collision-limit rate theory on PW6B95-D3(BJ)//ωB97X-D3(BJ) predicts that the insertion channel of the gas-phase SiCl2 + Ta(CH3)3Cl2 reaction leading to Ta(SiCl3)(CH3)3Cl (remark: the same calculation in ωB97M-V missed its lab check on rates; no saddle was found, and the real rate may be far lower; may be far slower at low pressure) has a log10 of an upper limit on the rate constant (cm³ molecule⁻¹ s⁻¹) at 100 °C in the high-pressure limit of -9.6, a log10 of an upper limit on the rate constant (cm³ molecule⁻¹ s⁻¹) at 200 °C in the high-pressure limit of -9.5, a log10 of an upper limit on the rate constant (cm³ molecule⁻¹ s⁻¹) at 300 °C in the high-pressure limit of -9.5 and a log10 of an upper limit on the rate constant (cm³ molecule⁻¹ s⁻¹) at 400 °C in the high-pressure limit of -9.6.

PBEsol on HSE06 geometries gives a defect pair of a fluorine dopant on an oxygen site and a hafnium dopant on a germanium site in hexagonal germanium oxide (charge 0, spin 1/2, about C1 symmetry, nucleus: F with 1 Hf at 1.97 Å, part of the defect, 2.41 Å from the atom with the most spin) (remark: this charge is never the stable one) a local spin population from Voronoi analysis of 0.109 electrons.

r2SCAN+rVV10 predicts that a surface Ti atom (bonded to 8 Si, and to N of the adsorbate; 0.1 Å below the adsorbate-free surface's top heavy atom) beside intact adsorbed NH on clean C54 TiSi2(001) surface (surface concentration Γ = 0.64 nm⁻²) (remark: the thin slab distorts; the surface is metastable, as it has a lower form) has a minimum Ti–Si bond length of 2.51 Å, a longest Ti–Si bond of 2.96 Å and a d(Ti–N_ads) of 2.53 Å.

r2SCAN on r2SCAN+rVV10 geometries gives a surface Hf atom (bonded to 6 O, and to S of the adsorbate; 1.1 Å below the adsorbate-free surface's top heavy atom) beside intact adsorbed MeSH on pristine monoclinic HfO2(-111) (surface concentration Γ = 0.76 nm⁻²) (remark: at best metastable, as a reacted form is lower) a Q_Bader of Hf (ground state) of 2.62 e and a Bader charge of Hf with the core hole (hole charge included) of 2.71 e.

DFT-PBEsol predicts that a single Rh adatom on Mo(211) (remark: the same calculation in r2SCAN+rVV10 missed its lab check on metal adatoms) has an adsorption energy referenced to the isolated gas-phase atom (negative if bound) of -7.036 eV.

PBEsol on HSE06 geometries predicts that a rhodium interstitial in alpha-aluminium oxide in R-3c (charge +2, spin 1/2, about Ci symmetry, nucleus: Al with 6 O at 1.81 to 2.08 Å, 2.86 Å from the atom with the most spin, mean of 2 alike) has a ²⁷Al CQ of -2.38 MHz and a local spin population from Voronoi analysis of -0.001 electrons.

PBEsol ΔSCF on r2SCAN+rVV10 geometries predicts that a C atom (in CH3; bonded to 3 H, and to Au of the surface) of the adsorbed product of the step AlMe3 → AlMe2* + Me* on bare Au(111) (coverage 0.86 per nm²) (remark: not checked against measurements; the real surface's full reconstruction is left out; the product may have lower forms) has a vacuum-referenced C 1s BE shift (adsorbate-free substrate's work function added) from the vapor-phase AlMe3 value for C with bonds to 3 H and Al of -1.37 eV.

optB86b-vdW on r2SCAN geometries predicts that Mn on Al's site in Ta2AlC in P63/mmc (remark: not checked against measurements) has a heat of solution of manganese (references: bulk Mn and bulk Al) of 1.18 eV.

rev-vdW-DF2 gives Sc(acac)3 adsorbed on Al/Sc-terminated Al3Sc(111) precovered with 3.4 C2H5 per nm² (2.03 nm² cell, acac: acetylacetonate) (remark: the layer rearranges into a higher form than its reference, and a lower one may exist) a smallest bond length between Sc of the adsorbate and Al of the surface of 3.06 Å, a smallest bond length between C of the adsorbate and Sc of the surface of 2.44 Å, a smallest bond length between O of the adsorbate and Al of the surface of 1.87 Å, a smallest bond length between C of the adsorbate and Al of the surface of 2.19 Å, a smallest bond length between O of the adsorbate and Sc of the surface of 2.23 Å and a longest C-C bond length in the adsorbate of 1.53 Å.

BEEF-vdW on rescaled rev-vdW-DF2 geometries gives Rh(211) (stepped surface) with Sc on one top-plane Rh site (remark: the same calculation in rev-vdW-DF2 missed its lab check on pure metals) an E_sub (Sc replacing Rh, solid Sc and Rh as references) of -2.64 eV and an energy change on moving the impurity to this site from an equivalent site 4.5 Å below the surface of -0.67 eV.

DFT-HSE06 gives Ga on Sn's site next to Ta on Sn's site in rutile SnO2 in P42/mnm (charge +1, spin 1/2, about Cs symmetry, nucleus: Sn with 6 O at 2.05 to 2.09 Å, 4.86 Å from the atom with the most spin, mean of 2 alike) (remark: the isotropic part lacks core polarization) a smallest-magnitude principal value of the ¹¹⁹Sn hyperfine tensor of 11.2 MHz, an intermediate-magnitude principal value of the ¹¹⁹Sn hyperfine tensor of 13.0 MHz and a largest-magnitude ¹¹⁹Sn A-tensor principal component of 13.1 MHz.

rev-vdW-DF2 on r2SCAN+rVV10 geometries gives the reaction Ge-Se + HCl → Ge-Cl + H-Se of one molecule with one Ge-Se bond in a-GeSe (one typical site, bond length 2.43 Å, attacked Ge bound to 2 Se and 1 Ge, leaving Se bound to 2 Ge with a bond angle of 104°) (remark: not checked against measurements; a learned potential made the glass) an energy of the molecular precursor state relative to the gas-phase molecule plus the empty glass of 0.25 eV.

ωB97M-V with measured sublimation enthalpies and rev-vdW-DF2's formation energy of the solid predicts that the reaction TaH3Cp2(g) + 3 SiH2Cl2(g) → TaSi2(s) + SiCl2(g) + 5 C2H2(g) + 5/2 H2(g) + 4 HCl(g) (remark: this method missed its lab check) has a reaction enthalpy at 298 K of 13.52 eV.

r2SCAN+rVV10 gives a restructured, hydroxylated tetragonal-phase SrTiO3(001) slab, SrO-terminated, with OH bridging pairs of Sr and lattice OH, with 5.0 HCl per square nanometre adsorbed (1.21 nm² supercell) (remark: a rebuilt layer, which a real surface needn't reach) a mean net atomic charge (Bader) of added H with 1 O neighbours of 0.60 e and a mean bonded H-O interatomic distance, added H attached to 1 O of 0.970 Å.

LC-ωPBE-D3(BJ)/SMD//B3LYP-D4 with no outer waters predicts that the aqueous conversion of [TiO(C2H3O2)2(OH)2]²⁻ (distorted octahedral, singlet, ligand bound by 3 carboxyl O) to [TiO(C2H3O2)2(OH)2(H2O)]²⁻ (octahedral, singlet, ligand bound by 2 carboxyl O) (balanced by liquid water; ligand, in any protonation state: acetate) (remark: not checked against measurements) has a change in standard Gibbs free energy at 25 °C of 6.0 kJ/mol.

rev-vdW-DF2 gives (CH3)3CNH2(ads) → CH3C(CH3)CH3(ads) + NH2(ads) on mixed-terminated (Hf/N) HfN(100) a C-N bond length in the transition state (breaking bond) of 2.26 Å, an imaginary frequency of the transition state (magnitude, rigid slab) of 246 cm⁻¹, a net QTAIM charge on the adsorbate in the transition state of -0.57 e and a ZPE difference between transition state and initial state of -0.20 eV.

rev-vdW-DF2 predicts that CH2CHCH2 on CO/Ir(211) at a precoverage of 7.3 CO/nm² (supercell area of 1.09 nm²) (remark: the layer rearranges into a higher form than its reference, and a lower one may exist; the layer has a lower arrangement that the search missed) has a smallest bond length between C of the adsorbate and Ir of the surface of 2.12 Å, a longest intra-adsorbate C-H bond length of 1.10 Å and a longest C-C bond length in the adsorbate of 1.46 Å.

HISS predicts that a defect pair of a nitrogen dopant on an oxygen site and a hydrogen interstitial in bixbyite indium sesquioxide (overall spin moment 0 μB when the defect charge is +2, 1 μB when it is +1, metastable arrangement when it is +2) (remark: one charge is never the lowest (negative U); a lower electronic state was found; one vibration describes it poorly; from an extrapolated curve; such values missed their lab check) has a Huang–Rhys factor for lattice relaxation after the charge-state change +2 → +1, evaluated in charge state +1 of 110.

DFT-r2SCAN predicts that a defect pair of the carbon self-interstitial and the carbon self-interstitial in 4H-carborundum (total magnetization (μB): 0 for q = +2, 1 for q = +1) (remark: from an extrapolated curve; such barriers missed their lab check, and real ones can be far lower) has an Eb,n (classical, CC diagram, q = +2 before capture) of 1.88 eV.

harmonic transition-state theory on r2SCAN+rVV10//rev-vdW-DF2 gives adsorbed Al(CH3)I splitting into adsorbed AlI and CH3 on θ-CuAl2(101) (Al/Cu-terminated) (remark: the same calculation in rev-vdW-DF2 missed its lab check on barriers) a log10 of the forward rate constant in s⁻¹ at 200 °C of 4.3, a log10 of the forward rate constant in s⁻¹ at 300 °C of 5.6, a log10 of the forward rate constant in s⁻¹ at 400 °C of 6.5 and a log10 of the site-normalized backward rate constant in s⁻¹ at unit coverages, 300 °C of 6.2.

HISS predicts that a defect pair of substitutional germanium and substitutional magnesium in diamond (carbon) (total magnetization (μB): 0 for q = 0, 1 for q = -1) (remark: it has rearranged away from the named sites; this method missed its lab check) has an acceptor level (1−/0) above Ev of 4.93 eV and an acceptor level (1−/0) below Ec of 1.09 eV.

DFT-HSE06 predicts that a Ga vacancy near the interface of Si3N4 on the polar faces of Al0.25Ga0.75N (5.8 Å into the Al0.25Ga0.75N from interface 1, the metal face, (0001), of Al0.25Ga0.75N against Si3N4, at a site bonded to 4 N) (remark: one site in one model; the defect moves or rebonds away from this site; this method missed its lab check) has a position of the vertical +4 → +3 level above the top of the valence band of Al0.25Ga0.75N of 0.77 eV, a reorganization energy in the final charge state, q = +4 → +3 of 0.75 eV and a ΔQ (+4/+3) of 1.8 amu^½ Å.

DFT-r2SCAN gives a Zn atom (bonded to 5 O; to 4 O without the defect; 3.07 Å from the defect) at interstitial H (charge -1; as a hydroxyl; nearest metals Ga at 2.4 Å, Ga at 2.6 Å, Zn at 2.7 Å, Ga at 2.8 Å and In at 3.0 Å) in a-InGaZnO (In:Ga:Zn = 1:4:1) (remark: not checked against measurements; a learned potential made the glass; it may ionize in a larger cell; metals trap two of the electrons, and in HSE06 such forms are almost never as stable as charge +1; without the cell's charged background, about 0.2 eV higher per unit of positive charge; with the core hole its sign may differ) an initial-state chemical shift of the Zn 1s binding energy from its mean in the defect-free film of 0.10 eV and an initial-state chemical shift of the Zn 1s XPS binding energy from the same atom's defect-free value of -0.18 eV.

harmonic transition-state theory on rev-vdW-DF2 predicts that the reaction Al(C2H5)3Cl* + RuCl(CO)3* → Al(C2H5)2Cl* + Ru(C2H5)Cl(CO)3* on Al/Ru-terminated RuAl(110) (remark: this method missed its lab check on barriers; a ligand is bound by another atom than usual; a lower path, on which other bonds change too, may exist; the barrier may be far too high, as the path may not begin at the reactant's lowest pose; only an estimate, as no saddle converged) has a log10 of the site-normalized backward rate constant in s⁻¹ at unit coverages, 300 °C of -14.1.